First-principles data

HSE06 ΔSCF on r²SCAN+rVV10 geometries predicts that a surface N atom (bonded to 2 H and Si; accepting an H bond from N, donating an H bond to N; level with the surface's top heavy atom; one of 6 alike) of β-Si<sub>3</sub>N<sub>4</sub>(10-10) surface with 4.5 NH<sub>2</sub> and 4.5 NH groups per nm² (remark: its lab check passed, but had no case like this) has a core-level N 1s binding energy (from the vacuum level, calibrated to one measured line) of 402.47 eV and a core-level N 1s binding-energy shift (relative to the substrate's own line) of 1.07 eV. r²SCAN ΔSCF on r²SCAN+rVV10 geometries predicts that an N atom (in C3H8N; bonded to 2 C, and to Si of the surface) of reacted Hf(NEtMe)4 (split into C6H16HfN2 (on O and Si) and 2 × C3H8N (on Si)) on dried a-SiO<sub>2</sub> slab with a free OH coverage of 1.4 nm⁻² and strained Si exposed at the surface (adsorbed at an areal density of 0.69/nm²) (remark: its lab check passed, but had no case like this; one small patch, and a learned potential made the glass; the surface is metastable, as it has a lower form; other products may be lower) has a core-level N 1s binding energy (from the vacuum level of the adsorbate-free surface, calibrated to one measured line) of 403.77 eV.